Simulation summary

With DFT (r2SCAN), we obtain for an N vacancy with 2 H atoms added near the interface between Al2O3 and GaN(0001) (0.9 Å into the GaN from interface 2, the N face, (000-1), of GaN against Al2O3) (remark: one site in one model; this method missed its lab check) a bond length Ga-H (q = +3) of 1.843 Å, a gallium–hydrogen harmonic stretching wavenumber, charge state +3 of 969 cm⁻¹, a harmonic vibrational frequency of the Ga-D stretch, charge +3 of 691 cm⁻¹ and a Ga-D stretch frequency including anharmonicity, defect charge +3 of 682 cm⁻¹.